Computed values

BaSrInAsO6 (F-43m) / MS-B86bl (remark: doubtful: the gap is so narrow that the bands may be inverted) / effective mass of electrons 0.13 mₑ
Ga2SbS4 (I4/m), +2.4% biaxial strain in the (001) plane, other dimensions held / HSE (remark: doubtful: a missing or small moment may come from starting with too little spin, or none) / D(E) averaged from about 0.2 eV below to about 0.2 eV above EF 0.694 states/eV per atom
Ca2Sb (P4/nmm) / r²SCAN (remark: doubtful) / intrinsic resistivity at 300 K 147.3 μΩ cm
Cd3HgMn2Te6 (P3m1) / CAM-B3LYP (remark: not the ground state) / calculated E_gap 3.37 eV
Ta2W2Co (I4/mmm) / r²SCAN (remark: not the ground state) / magnetic moment per atom 0.35 μB per atom
Na4Cl3Br (Pm-3m) / r2SCAN+D3(BJ)-ATM / mean high-frequency relative permittivity 2.506 / orientationally averaged refractive index in the long-wavelength limit 1.583 / optical birefringence (extraordinary minus ordinary) 0.000
RuPt2Ag (P4/mmm) / PET-OMAD-S (machine-learned potential) / bulk modulus B0 212 GPa
Pb3Zn2STe4 (Cm) / r2SCAN+SOC (remark: doubtful: it includes the strain energy of another functional's geometry) / E_f -0.38 eV/atom
VHfS3Se (P3m1) / r2SCAN+rVV10 / average volume per atom 20.9 Å³/atom
PbZn2SeTe2 (P3m1) / rVV10 / D(E) averaged from about 0.2 eV below to about 0.2 eV above EF 0.214 states/eV per atom
La2Ni8PtSi (Immm) / DFT-LDA (remark: doubtful: it includes the strain energy of another functional's geometry) / E_f -0.50 eV/atom
Ga5AlAs4N2 (P3m1) / r²SCAN / average volume per atom 18.7 Å³/atom